DFT results

reaction dmap* → CH3N(CH3)CH2C(CH3)O* + H* on Cu(111), dmap: 1-dimethylamino-2-propoxide by rev-vdW-DF2 → C–H distance in the transition state, breaking bond 1.68 Å, imaginary frequency of the transition state (magnitude, rigid slab) 711 cm⁻¹, Bader charge on the adsorbate in the transition state (net) -0.44 e, ZPE correction to Ea,fwd -0.21 eV
formation of CH₂CH₂I* and H* from CH₃CH₂I* on the Ru(0001) slab with EtCp preadsorbed at a surface density of 1.9 nm⁻², 1.59 nm² cell by rev-vdW-DF2 (remark: the saddle is mainly another motion than the bond's breaking; a reactant or product has no intact minimum; further bonds break past the saddle) → C–H distance in the transition state, breaking bond 1.15 Å, imaginary frequency of the transition state (magnitude, rigid slab) 76 cm⁻¹, Bader charge on the adsorbate in the transition state (net) -0.13 e, ZPE correction to Ea,fwd -0.07 eV
CH₃C(CH₃)N* dissociation to CH₃C(CH₂)N* + H* at the (111) surface of nickel by rev-vdW-DF2 → C–H distance in the transition state, breaking bond 1.55 Å, imaginary frequency of the transition state (magnitude, rigid slab) 1000 cm⁻¹, Bader charge on the adsorbate in the transition state (net) -0.63 e, ZPE correction to Ea,fwd -0.17 eV
the reaction CH3CH2OH* → CH2CH2OH* + H* on Rh(111) by rev-vdW-DF2 → C–H distance in the transition state, breaking bond 1.50 Å, imaginary frequency of the transition state (magnitude, rigid slab) 899 cm⁻¹, Bader charge on the adsorbate in the transition state (net) 0.02 e, ZPE correction to Ea,fwd -0.14 eV
reaction Mo(C6H6)* + O* → Mo(cyclo[CCHCHCHCHCH])* + OH* on Mo(321) by rev-vdW-DF2 (remark: the barrier may be far too high, as the path may not begin at the reactant's lowest pose) → C–H distance in the transition state, breaking bond 1.50 Å, hydrogen-oxygen distance in the activated complex (bond being formed) 1.16 Å, imaginary frequency of the transition state (magnitude, rigid slab) 1050 cm⁻¹, Bader charge on the adsorbate in the transition state (net) -1.03 e, ZPE correction to Ea,fwd -0.03 eV
loss of one H atom from adsorbed N(CH₃)₂ to the surface, forming CH₃NCH₂* and H*, on Si-terminated TaSi₂(101̄2) by rev-vdW-DF2 → C–H distance in the transition state, breaking bond 1.66 Å, imaginary frequency of the transition state (magnitude, rigid slab) 875 cm⁻¹, Bader charge on the adsorbate in the transition state (net) -1.17 e, ZPE correction to Ea,fwd -0.23 eV
cleavage of hydrogen from surface-bound CHCCHCCF₂, with CCCHCCF₂ and H both staying adsorbed, on θ-CuAl₂(001) terminated by aluminum by rev-vdW-DF2 → C–H distance in the transition state, breaking bond 2.00 Å, imaginary frequency of the transition state (magnitude, rigid slab) 628 cm⁻¹, Bader charge on the adsorbate in the transition state (net) -4.17 e, ZPE correction to Ea,fwd -0.21 eV
the reaction Ir(acac)3* → Ir(CH3C(O)CC(CH3)O)(acac)2* + H* on Ir(111) precovered with 11.2 Al per nm², 1.61 nm² cell, acac: acetylacetonate by rev-vdW-DF2 (remark: the surface itself rearranges; the layer rearranges into a higher form than its reference, and a lower one may exist; the search may have missed a lower arrangement of the layer) → C–H distance in the transition state, breaking bond 1.71 Å, imaginary frequency of the transition state (magnitude, rigid slab) 1267 cm⁻¹, Bader charge on the adsorbate in the transition state (net) -5.43 e